We ran HSE on a sheet of ZnTiAs2S8 [C2] (1 layer) and found that its computed bandgap is 1.36 eV.
When a Sb_Ge center in Al1 Ge1 Mo1 [P3212, trigonal] (1/9 substitution) is calculated with PET-OMAD-S (machine-learned potential), the substitution energy E_sub is 0.60 eV.
We ran r2SCAN+SOC on a Sc_Ta center (15-fold site) in Si3 Ta2 Ti3 [Ama2, orthorhombic] (25% Sc doping) and found that its average DOS within approximately ±0.4 eV of the Fermi level is 0.595 states/eV per atom.
When an atomically thin sheet of Ta1 Te2 is calculated with GGA-PBE, the work function Φ is 4.26 eV.
We ran HSE06@PBE on the zinc-blende CdS(110) surface [F-43m, cubic] (film thickness 10.3 Å) and found that its computed min. direct gap is 2.468 eV. As measured, bulk CdS (sphalerite, F-43m) has a band gap of 2.42 eV (298 K).
We ran GGA-PBEsol on a Ge_Al (q = 0) center in Al1 Ge1 La1 [I41md, tetragonal] (30-atom host supercell, chemical potentials taken from the elemental phases) (remark: doubtful: it includes the strain energy of another functional's geometry) and found that its ΔE_f is 0.19 eV.
We ran r²SCAN on the δ-H4NBr(110) surface (film thickness 14.0 Å) and found that its ionization energy is 5.83 eV.
We ran GGA-PBE on the (11-20) surface of MgCdZnO3 [P3m1] (8.4 Å film) and found that its E_vac − E_CBM is 4.32 eV.